First-principles data

formula & symmetry & case & theory & remark & result \\
\hline
orthorhombic HfRh$_{6}$Al$_{5}$ & Cmmm, orthorhombic & - & DFT (r2SCAN) & - & net magnetization 0.00 μB per atom \\
CsCl-type TiCo & - & double counting: fixed, kelvin: 600 & r2SCAN+DMFT at 600 K with a fixed double counting & - & minimum of the magnetic-ion character at the VBM and at the CBM (DMFT, 0 if gapless or if the gap is set by a wide band) 0.00 % \\
cubic ZnMn$_{2}$Te$_{4}$ & Fd$\bar{3}$m, cubic & - & DFT (r2SCAN) & - & net magnetization 1.14 μB per atom \\
NbOBr3 & P-421m & - & r2SCAN+rVV10 & - & self-trapped hole (STH) level above E$_{v}$ 1.52 eV; self-trapping energy for holes 0.372 eV \\
rhombohedral Pd$_{3}$InSnSe$_{2}$ & R$\bar{3}$m, rhombohedral & - & r2SCAN+rVV10 & - & computed band-gap energy 0.00 eV \\
monoclinic HfZr$_{5}$C$_{5}$ & Cm, monoclinic & - & DFT (r2SCAN) & - & ΔH$_{f}$ -0.98 eV per atom \\
orthorhombic NaMn$_{2}$N$_{3}$ & Cmc2$_{1}$, orthorhombic & - & DFT (r2SCAN) & - & ΔH$_{f}$ -0.36 eV per atom \\
orthorhombic Sr$_{4}$Zr$_{3}$O$_{10}$ & Pbca, orthorhombic & - & DFT (r2SCAN) & - & self-trapped hole (STH) level above E$_{v}$ 1.97 eV; self-trapping energy for holes 0.74 eV; depth of the small hole polaron state localised on oxygen 1.97 eV \\
orthorhombic Nd$_{3}$Zn$_{4}$Si$_{4}$ & Immm, orthorhombic & - & DFT (r2SCAN) & - & atomic volume 19.5 Å^3/atom \\
In3GaSb4 & I-42m & (102) surface & DFT (r2SCAN) & - & E$_{ad}$ (intact CH$_{4}$, r2SCAN) -0.09 eV \\
HfSeS & P3m1 & - & r2SCAN+rVV10 & - & computed band-gap energy 1.00 eV \\
monoclinic Gd$_{2}$O$_{3}$ & - & - & a learned potential, on slabs that it relaxed and DFT didn't & - & weighted surface energy ⟨γ⟩ from the Wulff construction (slabs optimised with an ML potential, not with DFT) 1.17 J/m²; Wulff area fraction of the main facet family from slabs relaxed with a machine-learning potential but not with DFT 25 %; Wulff shape flatness (MLIP-relaxed slabs, no DFT relaxation) 1.205; elongation of the Wulff construction from slabs optimized with a machine learning interatomic potential but not with DFT 1.04; Wulff shape sphericity (MLIP-relaxed slabs, no DFT relaxation) 0.89 \\
HfTaC2 & R-3m & (10-14) surface & the study of adsorption in HSE06+D4 (starting from r2SCAN's structures) & - & H adsorption energy (HSE06+D4) -0.04 eV; S adsorption energy (HSE06+D4) -1.17 eV; hydrogen adsorption energy minus sulfur adsorption energy using HSE06 with the D4 dispersion correction 1.13 eV \\
triclinic K$_{2}$LiTa$_{6}$O$_{12}$(PO$_{4}$)$_{3}$ & P1, triclinic & - & hybrid DFT (HSE06) & - & atomic volume 14.7 Å^3/atom \\
Ba2ZnO3 & C2/c & - & DFT (r2SCAN) & - & self-trapped hole (STH) level above E$_{v}$ 0.93 eV; self-trapping energy for holes 0.38 eV \\
monoclinic LaNb$_{3}$O$_{9}$(0 0 1) & P2$_{1}$/m, monoclinic & - & DFT (r2SCAN) & - & surface energy γ 0.71 J/m² \\
tetragonal AgZn$_{2}$GaS$_{4}$ & I$\bar{4}$2m, tetragonal & - & DD-r2SCANH with spin-orbit coupling & - & computed band-gap energy 3.17 eV \\
Ni3Ge2 & R-3m & - & DFT (r2SCAN) & - & ΔH$_{f}$ -0.27 eV per atom \\
tetragonal BaCu$_{2}$O$_{2}$(0 0 1) & I4$_{1}$/amd, tetragonal & - & DFT (PBEsol) & - & surface energy γ 0.72 J/m² \\
monoclinic CsNi$_{2}$Se$_{2}$ & C2/m, monoclinic & non-spin-polarized & r2SCAN+rVV10 & - & atomic volume 22.1 Å^3/atom \\
ZrPt2Cu & Pmmn & - & DFT (r2SCAN) & - & theoretical density 14.40 g/cm^3; decomposition energy (negative if stable) -24 meV per atom; cohesive energy per atom 6.12 eV per atom; D(E$_{F}$) 0.35 per eV per atom \\
Ca2Rh12Sb7 & P-6 & - & DFT (r2SCAN) & - & theoretical density 9.44 g/cm^3; decomposition energy (negative if stable) -1 meV per atom; cohesive energy per atom 4.74 eV per atom; D(E$_{F}$) 0.65 per eV per atom \\
monoclinic YHf$_{4}$N$_{6}$ & C2/m, monoclinic & - & DFT (r2SCAN) & - & theoretical density 10.31 g/cm^3; decomposition energy (negative if stable) 127 meV per atom; cohesive energy per atom 7.14 eV per atom; D(E$_{F}$) 0.16 per eV per atom \\
rhombohedral IrO$_{3}$ & R$\bar{3}$c, rhombohedral & O interstitial (O$_{\mathrm{i}}$) & DFT (r2SCAN) & - & E$_{b}$ of one added O atom -2.30 eV; V(host + one O atom) − V(host) 15.7 Å³; change in total cell magnetisation on addition of one oxygen atom 0.47 μB \\
triclinic Mg$_{3}$Al$_{4}$Hf(HPO$_{4}$)$_{4}$(PO$_{4}$)$_{4}$·8H$_{2}$O & P1, triclinic & - & DFT (r2SCAN) & - & computed band-gap energy 2.04 eV \\
alumotantite (AlTaO$_{4}$) & - & - & a fit to the RPA's screening (on r2SCAN's bands) & - & range-separation parameter 1.45 Å⁻¹ \\
triclinic Cu$_{13}$Ge$_{2}$ & P$\bar{1}$, triclinic & - & DFT (PBEsol) & - & bulk modulus B 156 GPa \\
defect chalcopyrite ZnGa$_{2}$S$_{4}$ & I$\bar{4}$, tetragonal & - & DFT (r2SCAN) & - & atomic volume 20.9 Å^3/atom \\
monoclinic Zr$_{2}$SnO$_{6}$ & C2/m, monoclinic & - & PBE0 & - & ΔH$_{f}$ -2.89 eV per atom \\
CuAu-ordered In$_{0.5}$Ga$_{0.5}$P & - & - & hybrid DFT (HSE06) & - & valence band complexity factor N$_{v}$*K* from HSE06 1.1; HSE06 hole effective mass along the lightest direction 0.43 m₀; HSE06 hole effective mass along the heaviest direction 0.55 m₀; smallest HSE06 direct gap between the top two valence bands near the band edge 0.05 eV; assured hole Fermi surface complexity factor (HSE06) 1.1; assured DOS mass m$_{d}$* for holes from HSE06 0.51 m₀ \\
Ta2Te3 & P63/mmc & (0001) surface & r2SCAN+rVV10 & - & surface energy γ 0.19 J/m² \\
cubic Ce$_{2}$Nd$_{2}$O$_{7}$ & Fd$\bar{3}$m, cubic & - & G₀W₀@r2SCAN, before the exciton & 4f levels left out & one-shot GW bandgap before subtracting the exciton binding energy 3.87 eV \\